When ZrHf2Se6 (P-31m) is calculated with rev-vdW-DF2, the energy of formation is -1.35 eV per atom.

We ran HSE06 hybrid DFT on SrCa5O6 (C2/m) and found that its volume is 14.5 Å³ per atom.

We ran r2SCAN+rVV10 on CuNiAl3 (Cmcm) and found that its theoretical band gap is 0.00 eV.

When NaLiH2Se2 (Pnn2) is calculated with DFT (PBEsol), the mean distance from Na to its 4 nearest neighbours is 2.780 Å.

We ran r2SCAN meta-GGA on MoRuNi (P21/m) and found that its energy of formation is -0.03 eV per atom.

When Fr2HgF2Cl2 (100) (I4/mmm) (film 5.0 angstroms in thickness) is calculated with HISS, the theoretical band gap is 5.18 eV.

We ran r2SCAN+SOC on Cd substituting for Pd in SrPdGe3 (I4mm) (1 in 5) and found that its density of states within about 0.4 eV of the Fermi level is 0.297 states/eV per atom.

We ran DFT (PBEsol) on V3Mo5N8 (P-6m2) and found that its elastic constant C33 is 813.0 GPa, its elastic constant C44 is 253.6 GPa and its Poisson's ratio (Hill average) is 0.231.

We ran HISS on TiTa5 (P21/m) and found that its theoretical band gap is 0.00 eV.

We ran vdW-DF2 on TaPd5Zn4 (110) (P4/mmm) (film 6.0 angstroms in thickness) and found that its density of states within about 0.2 eV of the Fermi level is 0.389 states/eV per atom.

We ran r2SCAN meta-GGA on Ti substituting for vanadium in VCo3 (Pm-3m) (sublattice concentration 1/8) and found that its lattice constant a is 3.484 Å and its change in volume per atom is 0.672 %.

We ran HISS on a (110) slab of LaPt (~13 Å thick, outermost La replaced by Gd) and found that its density of states within about 0.2 eV of the Fermi level is 0.453 states/eV per atom, its spin polarisation near the Fermi level is 3.72 % and its largest spin moment on one atom is 7.058 μB.

When ZnGa4As4S (R3m) is calculated with r2SCAN meta-GGA, the volume is 22.2 Å³ per atom.

We ran r2SCAN meta-GGA on the neutral Sb self-interstitial in Sc4C2SbP (P-6m2) (supercell of 32 atoms) and found that its largest shift of a host atom is 2.073 Å.

When BaAgSn6 (P4/mmm) is calculated with TM, the density of states within about 0.4 eV of the Fermi level is 0.435 states/eV per atom.

We ran HSE06 hybrid DFT on Zr4TaC4 (I4/m) (remark: doubtful: it includes the strain energy of another functional's geometry) and found that its energy of formation is -0.89 eV per atom.